Simulation summary

formula; system; method; remark; In 3d ΔBE spread (1σ over the 16 selected sites that are In) [eV]
amorphous In2O3; metal atom (of those within 4 Å) whose 1s level changes most at interstitial H (charge +1); LAK ΔSCF on r²SCAN geometries; "not checked against measurements; a learned potential made the glass; some sites aren't minima in HSE06; some sites include a lasting rearrangement of the glass"; 0.27